First-principles data

An ordered monolayer of the silanetriol C4H12O3Si (O-H* + R-Si(OH)3 → O-Si(OH)2R* + H2O, R = butyl) on hydroxylated monoclinic HfO2(001), with 7.6 bridging OH per nm² (3.79 molecules per nm², 1 per cell) was studied in BEEF-vdW on rev-vdW-DF2 geometries (remark: this kind of calculation missed its lab check; such changes were mostly too negative; the silanes aren't cross-linked), where its work function shift relative to the uncoated surface, from the vacuum potential step in the absence of band bending equals -0.61 eV.

Within r2SCAN-D4/SMD//B3LYP-D4, aqueous Ga-P scission with HF as the etching species (Ga(OH)2(H2O)-PH2 cluster for GaP) (1 further explicit water, [etchant] = 1 M, path with the metal binding the incoming group first) (remark: this method missed its lab check; includes the metal's uptake of water; the metal may hold too few waters) is found to have a relative Gibbs energy ΔG of INT2 (bond uncleaved, incoming non-water group bound to the metal, 25 °C, separated reactants as zero) of -18.5 kJ/mol.